DFT results

With DFT (r2SCAN), we obtain for germanium (space group Fd-3m) substitutionally doped with tellurium to 3.4×10²⁰ atoms/cm³ (0.781 atomic percent) (periodic array of neutral dopants, at the undoped r2SCAN lattice) (remark: not checked against measurements) a computed lattice-strain component of ΔE_g upon doping of -0.029 eV.
With DFT (r2SCAN), we obtain for Si (Fd-3m) with As on 3.12% of the Si sites (1.5×10²¹ cm⁻³) (periodic array of neutral dopants, at the undoped r2SCAN lattice) (remark: not checked against measurements) a computed lattice-strain component of ΔE_g upon doping of 0.000 eV.
With DFT (r2SCAN), we obtain for Si (Fd-3m) with Bi on 0.463% of the Si sites (2.3×10²⁰ cm⁻³) (periodic array of neutral dopants, at the undoped r2SCAN lattice) (remark: not checked against measurements) a computed lattice-strain component of ΔE_g upon doping of 0.005 eV.
Calculations on GaAs (F-43m) with Mg on 3.7% of the Ga sites (8.1×10²⁰ cm⁻³) (periodic array of neutral dopants, at the undoped r2SCAN lattice) with DFT (r2SCAN) (remark: not checked against measurements) yield a computed lattice-strain component of ΔE_g upon doping of -0.044 eV.
With DFT (r2SCAN), we obtain for silicon (space group Fd-3m) substitutionally doped with arsenic to 3.9×10²⁰ atoms/cm³ (0.781 atomic percent) (periodic array of neutral dopants, at the undoped r2SCAN lattice) (remark: not checked against measurements) a computed lattice-strain component of ΔE_g upon doping of 0.000 eV.
Calculations on silicon (space group Fd-3m) substitutionally doped with arsenic to 7.7×10²⁰ atoms/cm³ (1.56 atomic percent) (periodic array of neutral dopants, at the undoped r2SCAN lattice) with DFT (r2SCAN) (remark: not checked against measurements) yield a computed lattice-strain component of ΔE_g upon doping of 0.000 eV.